Simulation summary

| Crystal | Symmetry | Functional | Density of states within about 0.2 eV of the Fermi level [states/eV per atom] | Mean Fermi velocity [10⁵ m/s] |
|---|---|---|---|---|
| WRh2Cu | I4/mmm | HSEsol | 0.350 | 6.992 |